compound; space group; case; functional; remark; net moment [μB per atom]; measured
Co2SiGe; P4/mmm; -1% uniaxial strain along [110]; vdW-DF2; -; 0.3; -
Fe4Ni; C2/m; -; DFT (r2SCAN); -; 2.3; Fe0.8Ni0.2 (alloy): saturation moment per atom = 2.22 μB
CoIr; R-3m; on the lattice of CoFe; DFT (PBEsol); doubtful; 0.4; -
intermetallic TiWRuCo; P4mm, no. 99; -; LDA (VWN); -; 0.1; -
KTiPI; R3m, no. 160; -; DFT (r2SCAN); -; 0.2; -
Li2MnO2F; Cc, no. 9; -; DFT (r2SCAN); -; 0.7; -
RuIrCo2; C2/m; +1.6% uniaxial strain along [010], other dimensions held; DFT (PBE); doubtful; 0.7; -
Ti2NbVSe8 (titanium niobium vanadium selenide); Pmmm, no. 47; -; DFT (PBEsol); -; 0.1; -
VI2 (vanadium(II) iodide); P-3m1, no. 164; -; rSCAN; -; 1.0; -
Ni3Fe; I4/mmm; -; BLYP; -; 1.1; Ni3Fe (Cu3Au type, Pm-3m): saturation moment per atom = 1.2 μB (ordered, approximate)
Pb2TiNbO6; P4/mmm; -; DFT (r2SCAN); doubtful; 0.1; -
CrPS4; C2/m; -2.25% biaxial strain in the (001) plane, other dimensions held; DFT (LDA); -; 0.5; -